Calculated properties

crystal; space group; case; functional; lattice constant a [Å]; lattice constant b [Å]; lattice constant c [Å]; mean distance from the doped site to its 4 nearest neighbours [Å]; change in volume per atom [%]
Ca2CoC2N2; #15; nickel incorporated on the cobalt sublattice, substitution level 1/4; r2SCAN; 10.96; 7.294; 4.913; 1.958; 0.285